Calculations on the band of the bend of OH bonded to Si (mixed with the Si-O stretch of OH bonded to Si; motion of the slab's own bonds; 2 modes per cell) at the reacting site after the step O-MoOCl3* + H → O-MoOCl2* + HCl (earlier: MoOCl4 binds at O-H and loses Cl as HCl) on Q³ α-cristobalite SiO₂(101) surface (4.9 SiOH nm⁻²) (simulation cell of 1.6 nm²) with r2SCAN+rVV10 (remark: such values missed their lab check in r2SCAN+rVV10; the product may have lower forms) yield a harmonic vibrational frequency (intensity-weighted average) of 915 cm-1.

Calculations on the band of the antisymmetric Si-N stretch of N bonded to Hf and three Si (the lower in wavenumber of 2 such; one mode per cell) at the reacting site after the step N-H* + HfCl4 → N-HfCl3* + HCl on a-Si₃N₄ surface (4.3 NH₂ nm⁻², 4.3 NH nm⁻²) (simulation cell of 1.2 nm²) with r2SCAN+rVV10 (remark: such values missed their lab check in r2SCAN+rVV10; one small patch, and a learned potential made the glass; the product may have lower forms) yield an ω_harm of 816 cm-1 and a ν̃_harm with H replaced by ²H of 831 cm-1.

Calculations on the Be–Si complex (Be_Ga–Si_Ga) in wurtzite GaN (P6₃mc) (charge 0, Cs symmetry, local vibrational mode: the 8th highest of 9, in a phonon gap) with r²SCAN (remark: its lab check passed, but had no case like this) yield a harmonic vibrational wavenumber of 400 cm-1 and a harmonic frequency with the defect's ²⁸Si replaced by ³⁰Si of 394 cm-1.

With r2SCAN+rVV10, we obtain for the band of the bend of OH bonded to In and Zn (the higher in wavenumber of 2 such; one mode per cell) at the reacting site before the step O-H* + O-SiH2(NEt2)* → (O)2SiH2* + HNEt2 (earlier: SiH2(NEt2)2 binds at O-H and loses NEt2 as HNEt2) on OH-terminated amorphous InGaZnO₄ (6.9 OH nm⁻²) (simulation cell of 1.2 nm²) (remark: such values missed their lab check in r2SCAN+rVV10; one small patch, and a learned potential made the glass) an ω_harm of 880 cm-1 and a ν̃_harm with H replaced by ²H of 647 cm-1.

With r2SCAN+rVV10, we obtain for the band of the symmetric B-H stretch of BH2 bonded to two Si (one mode per cell) at the reacting site after the step BH3(g) → BH2* + H* (at neighbouring atoms of two dimers in one row (bare Si and bare Si)) on otherwise H-covered Si(001)-2×1 (2.4 nm² cell) (remark: the product may have lower forms) an ω_harm of 2542 cm-1, a band position with Morse anharmonic correction of 2441 cm-1 and a ν̃_harm with H replaced by ²H of 1841 cm-1.

With PBEsol at r2SCAN's lattice, we obtain for the P–P complex (P_C–P_Si) in 4H-SiC (4H polytype, charge 0, Cs symmetry, local vibrational mode: the highest of 3, mostly of atoms other than the defect's P, in a phonon gap) (remark: its lab check passed, but had no case like this) a harmonic vibrational wavenumber of 712 cm-1.

With PBEsol, we obtain for the band of the bend of CH bonded to two C and Ru (mixed with the C-C stretch of CH bonded to two C and Ru; the 4th highest in wavenumber of 6 such; 2 modes per cell) at the reacting site after the step RuCp2 → C10H9Ru* + H* (RuCp2 dissociates at a C-H bond of a ring) on bare ruthenium (0001) substrate (simulation cell of 1.0 nm²) (remark: such values missed their lab check in r2SCAN+rVV10; the product may have lower forms) a harmonic vibrational frequency (intensity-weighted average) of 986 cm-1.

Calculations on N on P's site next to a vacancy of P in zinc-blende GaP (F-43m) (charge +3, Cs symmetry, local vibrational mode: the 3rd highest of 3) with RPBE at r2SCAN's lattice yield a harmonic wavenumber for a supercell of 64 lattice sites with single-k-point sampling of 422 cm-1.